First-principles data

When MnNiSe<sub>2</sub> (space group P-3m1, no. 164) is calculated with TM (remark: doubtful), the magnetic moment is 0.75 μB per atom.

We ran r2SCAN on the neutral point defect V<sub>Ac</sub> in AcOCl (space group P4/nmm, no. 129) (24 atoms per supercell) and found that its net spin moment of the cell is 3 μB and its largest spin moment on one atom is 0.546 μB.

When the neutral point defect V<sub>Sr</sub> in SrAg<sub>6</sub>As<sub>2</sub> (space group P4/mmm, no. 123) (36-atom cell, chemical potentials of the pure elements) is calculated with SevenNet-0 (machine-learned potential), the formation energy is 3.20 eV.

When the AgIn<sub>2</sub>SbTe<sub>2</sub>(010) surface (space group Cmc2<sub>1</sub>, no. 36) (thickness t = 11.8 Å) is calculated with HSE06, the ionization energy is 5.15 eV.

When YRhZn<sub>4</sub> (space group F-43m, no. 216) is calculated with SOGGA, the formation energy is -0.48 eV per atom.

We ran PBEsol on BaScB<sub>2</sub>O<sub>6</sub> (space group R-3, no. 148) and found that its density of states within about 0.4 eV of the Fermi level is 0.474 states/eV per atom.

When ZrTiNbN<sub>3</sub> (space group I4mm, no. 107) is calculated with PET-OMat-S (machine-learned potential), the formation energy is -1.49 eV per atom.

We ran PBEsol on MgNi<sub>3</sub> (space group P6<sub>3</sub>/mmc, no. 194) and found that its density of states within about 0.2 eV of the Fermi level is 0.978 states/eV per atom, its spin polarisation near the Fermi level is -54.72 % and its largest spin moment on one atom is 0.408 μB.